DFT results

compound	space group	system	theory	remark	result
Sn3O5Te	P21	-	r2SCAN+rVV10	-	average volume per atom 16.1 Å3/atom
Cs3Ag3Bi2	C2/m	-	hybrid DFT (HSE06)	-	calculated smallest valence-to-conduction band separation at the same k-point 1.58 eV; calculated energy gap including spin-orbit interaction 1.22 eV
Cr3Mn2	I4/mmm	(215)-oriented surface	r2SCAN+rVV10	-	surface energy per unit area 2.60 J/m2
ScMg3TiSb4	Pm	-	r2SCAN+rVV10	-	average volume per atom 24.9 Å3/atom
Mn2Ti3N5	P4/mmm	-	r2SCAN+U	-	average volume per atom 9.7 Å3/atom
Ba3SrCu2Se4	P6322	-	DFT (r2SCAN)	-	E_f -1.54 eV per atom
Mn2FeOs	P4/mmm	(212) surface	DFT (r2SCAN)	-	workfunction 4.33 eV
Ti7MnAl24	P4/mmm	-	DFT (r2SCAN)	-	E_f -0.40 eV per atom
HfAl4GeSb	Amm2	-	DFT (r2SCAN)	-	ρ 5.63 g cm⁻³; ΔE vs. competing phases 221 meV atom⁻¹; cohesive energy Ec 3.99 eV per atom; total DOS at the Fermi energy 0.30 per eV per atom
MgB2O4	Pccn	-	DFT (r2SCAN)	-	shear modulus 67 GPa; Young's modulus 172 GPa
CsMoO3F	I-42m	-	HSE06 with spin-orbit coupling	-	calculated Eg 2.87 eV
Cs8In6Si7O26	P1	-	r2SCANh	-	total magnetic moment per atom 0.00 μ_B/atom
MnGa3O6	C2/m	-	r2SCAN+U	-	total magnetic moment per atom 0.00 μ_B/atom
GeSb2O7	P21212	-	r2SCAN+rVV10	-	E_f -1.59 eV per atom
Pd2AuGaO5	C2/m	-	DFT (r2SCAN)	the magnetic order is undecided	total magnetic moment per atom 0.00 μ_B/atom
HfSnMoTe6	P-1	-	r2SCAN+rVV10	-	calculated Eg 0.00 eV